Computed values

compound; space group; functional; net spin moment [μB per atom]
orthorhombic HfGaGe; Cmcm, orthorhombic; r²SCAN; 0.00
monoclinic Cd3Ga2Te6; C2, monoclinic; r²SCAN; 0.00
hexagonal Sc5Te3; P6_3/mcm, hexagonal; r²SCAN; 0.00
hexagonal CsMo3Se3; P6_3/m, hexagonal; r²SCAN; 0.00
rhombohedral MnPt2Al4; R-3m, rhombohedral; r²SCAN; 0.00
Rb2K4Co2O5; P42/mnm; r²SCAN+rVV10; 0.00
tetragonal Ga4SnSb2Te; I-4, tetragonal; HSE; 0.00
cubic potassium hexahydridosilicate; Fm-3m, cubic; r²SCAN; 0.00
orthorhombic SrMgF4 (strontium magnesium fluoride); Cmc2_1, orthorhombic; r²SCAN; 0.00
cubic Ba3Ir4Ga4; I-43m, cubic; r²SCAN; 0.00
monoclinic Sr2LuRuO6; P2_1/c, monoclinic; r²SCAN; 0.00
monoclinic LaZnAl; C2/m, monoclinic; r²SCAN; 0.00
pyrochlore cadmium pyroantimonate; -; HSE; 0.00
cubic Nb3Co3C; Fd-3m, cubic; r²SCAN; 0.63
KMgPO4·6H2O; Pmn21; r²SCAN; 0.00
MAX-phase Ti2GaC; -; r²SCAN; 0.00